DFT results

| Formula | Case | Theory | p-projected spin magnetization within the atom's PAW sphere [electrons] |
|---|---|---|---|
| m-hafnium(IV) oxide | Nb(Hf)-Y(Hf) associate, charge +1, spin 1/2, about C1 symmetry, nucleus: O with 3 Hf at 2.06 to 2.17 Å, 2.62 Å from the atom with the most spin | HSE06 | 0.079 |